compound; space group; case; functional; remark; result
(1 0 1) ThCr2Si2-type BaRh2As2 surface; -; terminated by As over Rh; r2SCAN; -; work function 4.04 eV
Mg2CdTe3; Cc; Mg-site Li, Wyckoff position 4a at (0.0, 0.25, 0.5), chemical potentials most favourable to the defect; r2SCAN+rVV10 with HSE06 band edges; further charges may be stable; "formation energy with Fermi level at valence band top (charge 0) 1.04 eV; formation energy with Fermi level at valence band top (charge -1) 1.55 eV"
Sr2YCu2GaO7; Ima2; (310) surface, ending in Cu over SrO2, from the bulk band edges; HSE06; -; electron affinity 3.34 eV
(1 0 0) CaB2O(OH)6·2H2O surface; P-1; terminated by H over O, from the bulk band edges; HSE06; -; electron affinity 0.52 eV
(1 1 0) cubic BaTiO3 surface; Pm-3m; terminated by half a layer of O over BaTiO; r2SCAN; -; outer atoms move out from slab middle (O) -0.22 Å
(1 1 -1) M-type YTaO4 surface; -; terminated by O over Y, from the bulk band edges; HSE06; -; electron affinity 0.71 eV
KTlO2; R-3m; O-site F; r2SCAN with HSE06 band edges; further charges may be stable; transition level below conduction band (+1/0) 0.03 eV
(1 3 0) BaGdAuSe3 surface; Cmcm; terminated by Au over BaSe, from the bulk band edges; HSE06; -; electron affinity 2.50 eV
bixbyite In2O3; -; Si–C complex (Si_In–C_O); HSE06; C_O–Si_In(+4) has rearranged away from the named sites; net spin moment (charge +4) 1 μB
(1 0 1) Zn2GeAs4 surface; Pnma; terminated by Zn2As over As; r2SCAN; -; tensile surface stress averaged over directions -0.1 N/m
Sc0.5Y0.5B2; P6/mmm; random solid solution; r2SCAN; -; "mean nearest neighbour distances (Y–B) 2.65 Å; mean nearest neighbour distances (Sc–B) 2.61 Å"
(0 2 1) LaCoB3O7 surface; Cmme; terminated by BO3 over B, from the bulk band edges; r2SCAN+U; -; ionization potential 5.98 eV